Calculated properties

compound	space group	case	functional	remark	result
amorphous Al2O3 surface bearing 7.2 OH groups per nm²	-	reaction AlMe3 → AlMe2* + Me* (AlMe3 = trimethylaluminium) at a full inhibitor layer of bis(dimethylamino)dimethylsilane (bound by SiMe2(NMe2)2 + H* → SiC4H12N* + C2H7N; 1.8 per nm²), 1.11 nm² cell, gas at 10 Pa	transition-state theory on ωB97M-V//r2SCAN+rVV10	not checked against measurements; from a constrained structure, not a true saddle; one patch of a glass that a learned potential made; the slab has a lower form; the true top may be higher; with estimated vibrations	log10 k_fwd (k_fwd in s⁻¹, adsorbed reactant) at 250 °C -1.2
InGaZnO4 (amorphous)	-	Zn atom (bonded to 5 O; 2.68 Å from the defect) at interstitial H (charge -1; as H on metal; nearest metals In at 2.1 Å, In at 2.1 Å, Zn at 2.7 Å, Ga at 2.7 Å and In at 2.7 Å)	r²SCAN	not checked against measurements; a learned potential made the glass; usually not the lowest form at this charge; without the cell's charged background, about 0.2 eV higher per unit of positive charge; with the core hole its sign may differ	initial-state chemical shift of the Zn 1s binding energy from its mean in the defect-free film -0.19 eV; initial-state Zn 1s core-level shift (CLS) from the same atom's binding energy in the pristine structure -0.03 eV
amorphous SiO2 with 4.1 OH per nm²	-	band of the O-H stretch of weakly hydrogen-bonded OH bonded to Si (one mode per cell) at the reacting site after the step O-H* + SiMe3Cl → O-SiMe2Cl* + CH4, 1.5 nm² cell	r2SCAN+rVV10	such values missed their lab check in r2SCAN+rVV10; one small patch, and a learned potential made the glass; the product may have lower forms	band position (harmonic approximation) 3583 1/cm; harmonic wavenumber ν̃ of the deuterated analogue (D instead of H) 2611 1/cm
hydroxylated monoclinic HfO2(-111), with 2.3 terminal OH and 2.3 bridging OH per nm²	-	N atom (bonded to 3 H, and to Hf of the surface; donating an H bond to O) of intact adsorbed NH3, coverage 0.76 per nm²	r2SCAN ΔSCF on r2SCAN+rVV10 geometries	its lab check passed, but had no case like this	N 1s binding energy (referenced to the vacuum level of the adsorbate-free surface, calibrated to one measured line) 405.07 eV
step in which adsorbed MoO2Br2 and adsorbed Zn react to give adsorbed MoO2Br and adsorbed ZnBr on Mo(110)	-	-	harmonic transition-state theory on rev-vdW-DF2	this method missed its lab check on barriers; only an estimate, as no saddle converged	log10 of the site-normalized forward rate constant in s⁻¹ at unit coverages, 200 °C -1.6; log10 of the site-normalized forward rate constant in s⁻¹ at unit coverages, 300 °C 1.0; log10 of the site-normalized forward rate constant in s⁻¹ at unit coverages, 400 °C 2.8; log10 of the backward rate constant in site⁻¹ s⁻¹ at 300 °C and unit coverages 4.3
(0001)-oriented β-Si3N4 with 6.0 NH2 and 6.0 NH surface species per nm²	-	band of the antisymmetric deformation of CH3 bonded to N (12 modes per cell) at the reacting site after the step N-H* + Hf(NMe2)4 → N-Hf(NMe2)3* + HNMe2, 1.5 nm² cell	rev-vdW-DF2	not checked against measurements; the product may have lower forms	IR intensity per cell with the field normal to the surface 23 km/mol
SnAgSc	P-62m	r2SCAN structure	HSE06 + Boltzmann transport with a constant relaxation time	the same calculation in r2SCAN missed its lab check on Hall coefficients for a constant mean free path; so anisotropic that a polycrystal's value can lie far from the mean	ordinary Hall effect (OHE) coefficient in a weak a-axis magnetic field at 295 K (negative for electrons) -15.3 ×10⁻¹⁰ m³/C; low-field ordinary Hall coefficient RH at 295 K for B ∥ c 72.3 ×10⁻¹⁰ m³/C; orientationally averaged weak-field ordinary Hall coefficient at 295 K 13.9 ×10⁻¹⁰ m³/C
(2×1)-reconstructed Si(100) surface with each dimer capped by one OH and one H and all OH on the same side of the row	-	band of the Hf-Cl stretch of Cl bonded to Hf (2 modes per cell) at the reacting site after the step O-H* + HfCl4 → O-HfCl3* + HCl, 1.2 nm² cell	rev-vdW-DF2	the product may have lower forms	avg. bond length (stretching bonds) 2.353 Å
Cu(111) (clean surface)	-	reaction [C4H9S]* + Ru(tmm)(CO)3 → [C4H9S]Ru(tmm)(CO)2* + CO (Ru(tmm)(CO)3 = tricarbonyl(trimethylenemethane)ruthenium) at a full inhibitor layer of butanethiol (bound by BuSH → C4H9S* + ½ H2; 6.1 per nm²), 1.48 nm² cell	optB88-vdW//r2SCAN+rVV10	not checked against measurements; from a constrained structure, not a true saddle	transition-state energy relative to the separated reactants 7.15 eV; reaction barrier from the adsorbed state 7.59 eV
TiN(100) (clean surface)	-	reaction MoO2Cl2 → MoO2Cl* + Cl* at a full inhibitor layer of 1,2,4-triazole (bound by triazole → C2H2N3* + ½ H2; 5.6 per nm²), less one molecule per cell,, 1.78 nm² cell, gas at 10 Pa	transition-state theory on optB88-vdW//r2SCAN+rVV10	not checked against measurements; its electronic state is in doubt; the product can fall back, so it assumes a further step that takes 1 s; with estimated vibrations	base-10 logarithm of the per-site net rate in s⁻¹ at 250 °C, assuming no competing reactions 1.6; base-10 logarithm of the per-site net rate in s⁻¹ at 400 °C, assuming no competing reactions -1.6; base-10 logarithm of the per-site net rate in s⁻¹ at 550 °C, assuming no competing reactions -3.9
bare RuAl(110)	-	Cl atom (bonded to W; one of 3 alike) of intact adsorbed WCl6, coverage 1.00 per nm²	r2SCAN ΔSCF on r2SCAN+rVV10 geometries	not checked against measurements; at best metastable, as a reacted form is lower	Cl 2p3/2 XPS shift due to initial-state effects, relative to W-bound Cl in WCl6 vapor, after adding the work function of the surface without adsorbate -0.86 eV
bare W(110)	-	reaction Zr(NMe2)4 → C8H23N4Zr* + H* (by C-H scission; Zr(NMe2)4 = tetrakis(dimethylamido)zirconium) at a full inhibitor layer of acetylacetone (enol) (bound by Hacac → C5H7O2* + ½ H2; 2.7 per nm²), 1.48 nm² cell	r2SCAN+rVV10	not checked against measurements; an unconfirmed saddle	transition-state energy relative to the separated reactants 1.25 eV; reaction barrier from the adsorbed state 2.03 eV; increase in TS energy caused by the inhibitor, relative to the uninhibited surface, each at its best site 5.03 eV